Crystal  Symmetry  System  Method  Volume [Å³ per atom]
indium(I) oxide (In2O)  Pn-3m, no. 224  2 GPa  DFT (PBEsol)  20.8